First-principles data

Al$_6$MoTi [C2/m, No. 12] | r2SCAN | cell parameter a 9.236 Å | b 3.777 Å | lattice constant c 7.626 Å
HfWO4 [Cmmm] | r2SCAN | cell parameter a 6.762 Å | b 6.932 Å | lattice constant c 3.051 Å
AlB$_3$N$_4$ [Amm2, No. 38] | PBEsol | cell parameter a 2.685 Å | b 5.416 Å | lattice constant c 7.727 Å
Ni$_2$Sc [Fd$\bar{3}$m, No. 227], Ni-site Cu (Cu$_{\mathrm{Ni}}$), 6.25% Cu doping | PBE | cell parameter a 6.930 Å | average distance from the dopant site to its 6 nearest neighbors 2.455 Å | atomic volume change ΔΩ/Ω$_0$ 0.537 %
scheelite-type HfGeO$_4$, Hf-site vanadium, sublattice concentration 1/4 | PBE | cell parameter a 4.860 Å | lattice constant c 10.43 Å | average distance from the dopant site to its 8 nearest neighbors 2.128 Å | atomic volume change ΔΩ/Ω$_0$ -2.695 %
GaIn$_3$Se$_3$S [P3m1, No. 156], Se-site Sb (Sb$_{\mathrm{Se}}$) (site 2 of 3), sublattice concentration 1/12 | PBE+D3(BJ) | cell parameter a 3.931 Å | lattice constant c 16.47 Å | average distance from the dopant site to its 3 nearest neighbors 2.824 Å | atomic volume change ΔΩ/Ω$_0$ 0.896 %
tetragonal WSi$_2$ | LDA | cell parameter a 3.193 Å | lattice constant c 7.793 Å [experimental value: a = 3.211, c = 7.829 Å (C11, tetragonal)]
NiSi2 [Fm-3m], Ru substituting for Ni, 1 in 8 | PBE | cell parameter a 5.469 Å | average distance from the dopant site to its 8 nearest neighbors 2.403 Å | atomic volume change ΔΩ/Ω$_0$ 1.398 %